DFT results

Q: What does DD-PBE0 on HSE06 geometries give for interstitial Ca (Ca_{i}) in Si (charge 0, spin 1, about C3v symmetry, nucleus: Si with 4 Si at 2.34 to 2.36 Å, 4.56 Å from the atom with the most spin, mean of 6 alike) (remark: probably depends on the cell's size)?
A: The net unpaired spin inside the atomic Voronoi polyhedron is 0.012 electrons.

Q: What does r2SCAN on HSE06 geometries give for Al on Hf's site next to F on O's site in HfO2 in Pca21 (charge +1, spin 1/2, on the O site with 3 Hf at a mean 2.10 Å, about C1 symmetry, nucleus: Hf with 7 O at 2.08 to 2.24 Å, 3.6 Å from the atom with the most spin) (remark: a lower, rearranged state exists; the electron may be partly the host's own)?
A: The net unpaired spin inside the atomic Voronoi polyhedron is -0.002 electrons.